Calculated properties

[r2SCAN] TiSi2 [Cmcm], Pt on Si's site, the 4c Si site whose nearest neighbor is Si at 2.51 Å (remark: not checked against measurements): formation energy above that of the most favorable Pt site, at the Ti-rich extreme where the formation energy of a native defect falls to zero = 0.00 eV, formation energy above that of the most favorable Pt site, at the Si-rich extreme where the formation energy of a native defect falls to zero = 0.00 eV, formation energy relative to the most stable Pt site, at the midpoint of the chemical potential range = 0.00 eV
[RPBE] CoSi2 [Fm-3m], Pt_i center (remark: not checked against measurements): formation energy above that of the most favorable Pt site, at the Co-rich extreme where the formation energy of a native defect falls to zero = 1.23 eV, formation energy above that of the most favorable Pt site, at the Si-rich extreme where the formation energy of a native defect falls to zero = 2.13 eV, formation energy relative to the most stable Pt site, at the midpoint of the chemical potential range = 1.68 eV
[RPBE] Mo3Si [Pm-3n], Pt_Mo center (remark: not checked against measurements): formation energy above that of the most favorable Pt site, at the Mo-rich extreme where the formation energy of a native defect falls to zero = 2.66 eV, formation energy above that of the most favorable Pt site, at the Si-rich extreme where the formation energy of a native defect falls to zero = 0.00 eV, formation energy relative to the most stable Pt site, at the midpoint of the chemical potential range = 0.93 eV
[PBEsol] NiSi [Pnma], Pt on Ni's site (remark: not checked against measurements): formation energy above that of the most favorable Pt site, at the Ni-rich extreme where the formation energy of a native defect falls to zero = 0.00 eV, formation energy above that of the most favorable Pt site, at the Si-rich extreme where the formation energy of a native defect falls to zero = 0.00 eV, formation energy relative to the most stable Pt site, at the midpoint of the chemical potential range = 0.00 eV